DFT results

HSE12 gives Cs2PtHgBr6 (100) (space group I4/mmm, No. 139) (7.8 Å thick film) a theoretical energy band gap of 3.13 eV.

DFT-r2SCAN predicts that S substituting for F (2-fold site) in Zn2SiF8 (space group C2/m) (1 in 24) (remark: doubtful: it includes the strain energy of another functional's geometry) has a ΔE_sub of 5.70 eV.

DFT-HSE06 gives a (001) film of Co2Pt (approx. thickness 11 Å, Rh instead of the outermost Co) a theoretical energy band gap of 0.00 eV.

DFT-r2SCAN predicts that an antimony substitutional on niobium (Sb_{Nb}) (site 3 of 3) in HfNb3CN2 (space group C2, No. 5) (site fraction 1/15) has a ΔE_sub of 4.77 eV.

DFT-r2SCAN predicts that Hf2TaMoGe2 (space group Pmc2_1, No. 26) has a formation enthalpy of -0.67 eV per atom.

HSE06+D3(BJ) gives a copper substitutional on sulfur (Cu_{S}) (site 1 of 3) in ZrS3 (space group P2_1/m, No. 11) (site fraction 1/24) a theoretical ε(lowest unoccupied) − ε(highest occupied) of 0.000 eV and a largest local spin magnetic moment μ_spin of 0.078 Bohr magnetons.

DFT-PBEsol gives Rb2RhF6 (11-20) (space group P-3m1, No. 164) (8.8 Å thick film) an E_surf of 0.30 J/m2.

r2SCAN+rVV10 predicts that Zn substituting for As (8-fold site) in NbAs2 (space group C2/m) (1 in 24) has a theoretical ε(lowest unoccupied) − ε(highest occupied) of 0.000 eV.

DFT-HSE06 gives a neutral vacant oxygen site (Va_{O}) in Ti8C4NO3 (space group R-3m, No. 166) (32-atom host supercell, chemical potentials taken from the elemental phases) (remark: doubtful: it includes the strain energy of another functional's geometry) a ΔE_f of 4.43 eV.

WC predicts that Ga3BN3P (11-20) (space group P3m1, No. 156) (6.4 Å thick film) (remark: doubtful: it includes the strain energy of another functional's geometry) has an E_surf of 1.56 J/m2.

DFT-PBEsol gives C substituting for N in Ba3FeN3 (space group P63/m) (1 in 12) a density of states N(E) averaged over approximately E_F ± 0.4 eV of 0.381 states/eV per atom, a degree of spin polarisation around E_F of 2.49 %, a net μ_spin per cell of 0.973 Bohr magnetons and a largest local spin magnetic moment μ_spin of 1.338 Bohr magnetons.

SG4 predicts that TiV2NiSi2 (space group R-3m, No. 166) has a density of states N(E) averaged over approximately E_F ± 0.4 eV of 1.078 states/eV per atom.

optB88-vdW predicts that Pt8PdAl2 (space group C2/m, No. 12) (remark: doubtful: it includes the strain energy of another functional's geometry) has a formation enthalpy of -0.47 eV per atom.

DFT-HSE06 predicts that a neutral Li interstitial in Sn3GeO8 (space group Immm) (24-atom cell, from the pure elements) (remark: doubtful: it includes the strain energy of another functional's geometry) has a ΔE_f of -0.22 eV.

PET-OMAD-S (machine-learned potential) predicts that Tl2ZrSe3 (space group P2_1/m, No. 11) has a lowest zone-centre optic mode frequency (negative when imaginary) of 28.07 cm-1.

r2SCAN+rVV10 predicts that a cadmium substitutional on lead (Cd_{Pb}) (6-fold site) in Pb3O4 (space group P4_2/mbc, No. 135) (site fraction 1/12) (remark: doubtful: the moment doesn't fit the electron count, so bands are partly filled on this k-mesh) has a net μ_spin per cell of 1.664 Bohr magnetons and a largest local spin magnetic moment μ_spin of 0.140 Bohr magnetons.